Calculated properties

Q: What does GGA-PBE give for SnGeO4 (P2)?
A: The mean bond length at the Ge site for 4-fold coordination is 1.775 angstrom.

Task: estimate the MACE-MPA-0 (machine-learned potential) result for Na$_{2}$Au$_{2}$TeSe (Amm2) (remark: doubtful).
Answer: ΔE$_{f}$ -0.55 eV/atom